DFT results

Task: estimate the r2SCAN meta-GGA result for triclinic ordered MgAs0.5P3.5 (P1, no. 1).
Answer: formation energy per atom -0.38 eV atom⁻¹

Task: estimate the BEEF-vdW result for a neutral vacant Nb site (next to 1 Ga, 2 Nb and 3 Sn) in triclinic Nb10Ga3Sn3 (P1, no. 1) (32-atom host supercell).
Answer: electronic density of states near the Fermi level (within about 0.4 eV) 0.659 states/eV per atom

Q: What does DFT (PBEsol) give for the (10-10) surface plane of hexagonal CoNiAs (P-62m, no. 189) (film thickness 20.8 Å)?
A: The electronic density of states near the Fermi level (within about 0.2 eV) is 0.835 states/eV per atom.

Task: estimate the r2SCAN meta-GGA result for a film with its surfaces parallel to the (001) planes of TaRh2 (approximately 12 Å thick).
Answer: work function Φ 4.08 eV

Q: What does DFT-LDA give for substitutional W on the vanadium site (site 1 of 2) in orthorhombic TaV3Mo4 (Pmmm, no. 47) (site fraction 1/12) (remark: doubtful: it includes the strain energy of another functional's geometry)?
A: The energy of substitution is -0.02 eV.

Q: What does HSE06 hybrid DFT give for tetragonal Cs2PtF4BrCl (I4mm, no. 107) (remark: doubtful: the cell and its end members may not have kept one structure)?
A: The formation energy referenced to the I4/mmm phases of Cs2PtF4Cl2 and Cs2PtF4Br2 is 1.183 meV/atom.

Task: estimate the r2SCAN+D3(BJ)-ATM result for orthorhombic Sr4Ti4O11 (Pmm2, no. 25).
Answer: electronic density of states near the Fermi level (within about 0.4 eV) 0.242 states/eV per atom, spin polarisation near the Fermi level 27.09 % and highest spin magnetic moment among all atomic sites 0.263 Bohr magnetons

Task: estimate the DFT-LDA result for substitutional Sn on the Ge site in monoclinic ordered Si1.5Ge0.5C (P2, no. 3) (site fraction 1/4).
Answer: electronic density of states near the Fermi level (within about 0.4 eV) 0.112 states/eV per atom

Q: What does HSE06 hybrid DFT give for a two-dimensional structure of monoclinic Sn3Se3S (P21/m, no. 11) (1 ML)?
A: The calculated smallest valence-to-conduction band gap at the same k-point is 1.217 eV.

Task: estimate the HSE06 hybrid DFT result for orthorhombic Sc5Fe2Cu (Fmmm, no. 69).
Answer: electronic density of states near the Fermi level (within about 0.4 eV) 0.771 states/eV per atom

Task: estimate the optPBE-vdW result for the (100) surface plane of orthorhombic BaYb2NiO5 (Immm, no. 71) (film thickness 5.5 Å) (remark: doubtful: it includes the strain energy of another functional's geometry).
Answer: γ_surf 1.46 J/m²

Q: What does DFT (PBEsol) give for substitutional N on the O site (5-fold site) in monoclinic MgLa2TiO6 (C2/m, no. 12) (site fraction 1/18)?
A: The cell spin magnetic moment is 1 Bohr magnetons and the highest spin magnetic moment among all atomic sites is 0.575 Bohr magnetons.

Task: estimate the DD-RSH-CAM result for orthorhombic Si3CGe2 (C2221, no. 20).
Answer: calculated max. energy gap near EF 0.764 eV and calculated HOMO-LUMO gap 0.764 eV

Task: estimate the r2SCAN+D3(BJ) result for cubic Ca6SnO8 (Fm-3m, no. 225).
Answer: calculated max. energy gap near EF 3.839 eV and calculated HOMO-LUMO gap 3.839 eV

Task: estimate the HSE06 hybrid DFT result for substitutional Cr on the vanadium site in triclinic Li3VOF5 (P1, no. 1) (site fraction 1/4).
Answer: energy of substitution 2.69 eV

Task: estimate the DFT (PBEsol) result for monoclinic TaNi5 (C2/m, no. 12).
Answer: θD from elastic constants 428.0 K

Task: estimate the HSE06 hybrid DFT result for tetragonal ordered Ga0.75Al0.25As (P-4m2, no. 115).
Answer: calculated max. energy gap near EF 1.667 eV and calculated HOMO-LUMO gap 1.667 eV
When Ga0.75Al0.25As (alloy, F-43m) is measured, the band gap is 1.81 eV (film, 300 K, direct, reflectivity).

Task: estimate the DFT-LDA result for the (100) surface plane of tetragonal Ga2BAs3 (I-4m2, no. 119) (film thickness 7.5 Å).
Answer: valence band maximum below the vacuum level 4.80 eV

Task: estimate the DFT (PBEsol) result for substitutional Sb on the S site in orthorhombic Rb2Cu2STe (Amm2, no. 38) (site fraction 1/6).
Answer: calculated max. energy gap near EF 1.167 eV and calculated HOMO-LUMO gap 0.000 eV

Task: estimate the DFT (PBEsol) result for the (11-20) surface plane of rhombohedral Sr2AgO2Br (R-3m, no. 166) (film thickness 8.0 Å).
Answer: valence band maximum below the vacuum level 3.95 eV

Task: estimate the r2SCAN+D3(BJ) result for substitutional Hg on the In site in rhombohedral InSb3SeTe5 (R3m, no. 160) (site fraction 1/4).
Answer: lattice parameter along the a axis 4.212 angstrom, c 60.85 angstrom, average distance from the impurity site to the 3 nearest atoms 2.630 angstrom and relative change in mean atomic volume -0.104 %

Q: What does r2SCAN meta-GGA give for substitutional Cd on the Mg site in hexagonal MgAg6Bi (P-6m2, no. 187) (site fraction 1/6)?
A: The lattice parameter along the a axis is 6.077 angstrom, the c is 4.798 angstrom, the average distance from the impurity site to the 12 nearest atoms is 3.015 angstrom and the relative change in mean atomic volume is 0.069 %.

Task: estimate the r2SCAN+D3(BJ) result for the (10-10) surface plane of hexagonal Sc3PdAl3Si2 (P-62m, no. 189) (film thickness 11.4 Å).
Answer: electronic density of states near the Fermi level (within about 0.2 eV) 0.275 states/eV per atom

Q: What does PBEsol+DMFT give for the (100) surface of Pt2Pd2Ni5 (C2/m) (5.2 Å film)?
A: The largest long-lived d-shell local moment in the paramagnetic state is 0.839 Bohr magnetons, the largest instantaneous d-electron local moment is 1.058 Bohr magnetons and the quasiparticle mass renormalisation is 3.902.